Q: What does optB88-vdW//rev-vdW-DF2 give for atomic N adsorbed on Mo(110) precovered with 2.3 (Cp) per nm² (1.75 nm² cell) (remark: the same calculation in rev-vdW-DF2 missed its lab check on clean surfaces; the clean surface's cell may differ in width)?
A: The change in adsorption energy relative to the clean surface (positive = weaker binding) is -0.17 eV.

Task: estimate the rev-vdW-DF2 result for Ru(tmm)(CO)3 adsorbed on Ru(10-15) precovered with 8.9 CO per nm² (1.69 nm² cell, tmm: trimethylenemethane) (remark: this method missed its lab check on clean surfaces; an adsorbed state may be short-lived; it may split as it lands).
Answer: change in adsorption energy relative to the clean surface (positive = weaker binding) 2.03 eV

Q: What does r2SCAN+rVV10//rev-vdW-DF2 give for HCOO adsorbed on Ir(111) precovered with 2.5 Me-amd per nm² (1.61 nm² cell, Me-amd: N,N'-dimethylacetamidinate) (remark: the same calculation in rev-vdW-DF2 missed its lab check on clean surfaces; the clean surface's cell may differ in width)?
A: The change in adsorption energy relative to the clean surface (positive = weaker binding) is 0.02 eV.

Task: estimate the rev-vdW-DF2 result for CH$_{2}$OH(ad) on a Rh(111) slab preloaded with 1.3 acac ligands per nm² (1.57 nm² cell, acac: acetylacetonate) (remark: this method missed its lab check on clean surfaces; the clean surface's cell may differ in width).
Answer: change in adsorption energy relative to the clean surface (positive = weaker binding) -0.02 eV

Q: What does RPBE//rev-vdW-DF2 give for SiH2Cl adsorbed on Ni/Si-terminated NiSi(111) precovered with 1.9 Me-amd per nm² (1.54 nm² cell, Me-amd: N,N'-dimethylacetamidinate) (remark: the same calculation in rev-vdW-DF2 missed its lab check on clean surfaces; the layer rearranges into a higher form than its reference, and a lower one may exist; the search may have missed a lower arrangement of the layer; the clean surface's cell may differ in width)?
A: The change in adsorption energy relative to the clean surface (positive = weaker binding) is -0.38 eV.